[B3LYP-D4/C-PCM with 12 explicit outer waters] [Ni(NH₂OH)(OH)(H₂O)₄]⁺(aq), octahedral, triplet, ligand bound by 1 amine N, protonated at O on N; ligand, in any protonation state: hydroxylamine: average Ni–N(amine) bond length = 2.112 angstrom, Ni–O(H) bond length (avg.) = 2.054 angstrom, average Ni–OH₂ bond length = 2.135 angstrom, count of donated hydrogen bonds to outer-sphere water = 9, hydrogen-bond number NHB (donor: outer waters, acceptor: solute) = 6